Task: estimate the r2SCAN meta-GGA result for sulfur at the [1-10] tilt Σ11 (113) symmetric coincidence-site-lattice grain boundary in FCC Cu (solute coverage of one atom per 0.85 nm²) (remark: not checked against measurements).
Answer: solute segregation energy at the fracture surface, lowest-energy site of both surfaces, relative to a substitutional site in bulk Cu (negative means attraction to the surface) -2.60 eV